DFT results

According to rev-vdW-DF2, dissociation of adsorbed SiH3Cl into SiH2Cl* and H* on Si-terminated NbSi2(10-12) bearing 3.9 N(CH3)2 per nm² (1.53 nm² cell) (remark: this method missed its lab check on clean surfaces' barriers; the layer rearranges into a higher form than its reference, and a lower one may exist; it binds differently on the clean surface) has a coverage-induced shift of the transition-state energy from its clean-surface value, both relative to the gas phase of 0.79 eV.
According to optB88-vdW//rev-vdW-DF2, the reaction Si2H6* → 2 SiH3* on Si-terminated tetragonal MoSi2(112) precovered with 3.6 (Cp) per nm² (1.65 nm² cell) (remark: the same calculation in rev-vdW-DF2 missed its lab check on clean surfaces' barriers; the barrier may be too high, as the path starts above the reactants' lowest state; the layer rearranges into a higher form than its reference, and a lower one may exist; the search may have missed a lower arrangement of the layer; the clean surface's cell may differ in width) has a coverage-induced shift of the transition-state energy from its clean-surface value, both relative to the gas phase of 1.02 eV.
According to optB88-vdW//rev-vdW-DF2, the reaction NiCp(NO)* → Ni(NO)* + (Cp)* on Al/Ni-terminated NiAl(110) precovered with 12.8 Al per nm² (0.94 nm² cell) (remark: the same calculation in rev-vdW-DF2 missed its lab check on clean surfaces' barriers; the surface itself rearranges; the clean surface was searched harder than the layer; it binds differently on the clean surface) has a coverage-induced shift of the transition-state energy from its clean-surface value, both relative to the gas phase of -2.98 eV.
According to optB88-vdW//rev-vdW-DF2, CoH(PF3)4* → CoH(PF3)3* + PF3* on PF3-precovered (2.6 nm⁻²) Co/Si-terminated CoSi(100) (1.56 nm² cell) (remark: the same calculation in rev-vdW-DF2 missed its lab check on clean surfaces' barriers; an earlier saddle may be higher; the clean surface's value is doubtful) has a coverage-induced shift of the transition-state energy from its clean-surface value, both relative to the gas phase of -0.60 eV.